Calculated properties

Task: estimate the PBEsol ΔSCF on r2SCAN+rVV10 geometries result for a surface Si atom (bonded to 3 Si, and to Cl of the adsorbate; 0.3 Å below the adsorbate-free surface's top heavy atom; one of 2 alike) beside reacted WOCl4 (split into Cl2OW (on Si) and 2 × Cl (on Si)) on bare Si(100), with buckled dimers (p(2×2)) (coverage 0.85 per nm²) (remark: its lab check passed, but had no case like this; other products may be lower).
Answer: Si 2p3/2 XPS binding energy referred to the vacuum level of the surface before adsorption and calibrated to a single measured peak 105.14 eV and Si 2p3/2 relative binding energy (substrate line set to zero) 0.80 eV

Q: What does PBEsol ΔSCF on r2SCAN+rVV10 geometries give for a surface Si atom (bonded to 3 O, and to C of the adsorbate; 1.7 Å below the adsorbate-free surface's top heavy atom) beside reacted C2F4 (turned into C2HF4O (with OH from the slab, on Si)) on α-cristobalite SiO₂(101) slab with single (Q3) silanols at a coverage of 4.9 nm⁻² (coverage = 0.61/nm2) (remark: its lab check passed, but had no case like this; other products may be lower)?
A: The Si 2p3/2 XPS binding energy referred to the vacuum level of the surface before adsorption and calibrated to a single measured peak is 108.19 eV and the Si 2p3/2 relative binding energy (substrate line set to zero) is -0.21 eV.

Task: estimate the PBEsol ΔSCF on r2SCAN+rVV10 geometries result for a Si atom (bonded to 4 H, and to 2 Ni of the surface) of intact adsorbed SiH4 on NiSi(010) (clean surface, Pnma indexing, b = shortest axis) (coverage = 0.89/nm2) (remark: its lab check passed, but had no case like this; the thin slab distorts; the surface is metastable, as it has a lower form; at best metastable, as a reacted form is lower).
Answer: EB(Si 2p3/2) (EF = 0, calibrated to one experimental line) 100.19 eV and Si 2p3/2 relative binding energy (substrate line set to zero) 0.42 eV